Computed values

We ran DFT-PBE on wurtzite AlSb in P63mc, no. 186 and found that its density is 4.10 g/cm³, its energy above competing phases is 7 meV/atom and its cohesive energy is 3.23 eV/atom. Measurements on AlSb (cubic, F-43m) find a density of 4.26 g/cm³ (298 K). Measurements on AlSb (zincblende, F-43m) find a cohesive energy of 165 kcal/mol.
We ran r2SCAN+rVV10 on SiHCl3 in P63, no. 173 and found that its density is 1.81 g/cm³, its energy above competing phases is 8 meV/atom and its cohesive energy is 3.35 eV/atom.
When CrVF4 in C2/m is calculated with DFT (r2SCAN), the density is 3.92 g/cm³, the energy above competing phases is 41 meV/atom and the cohesive energy is 4.81 eV/atom.
When Fr5Co2O7 in Fmm2, no. 42 is calculated with r2SCAN+U, the density is 6.15 g/cm³ and the energy above competing phases is 44 meV/atom.